Simulation summary

| Formula | Symmetry | Case | Method | Mean distance from Sc to its 4 nearest neighbours [Å] |
|---|---|---|---|---|
| orthorhombic ScInN2 | Pmm2 | superlattice, 3/3 stacking | r²SCAN | 2.114 |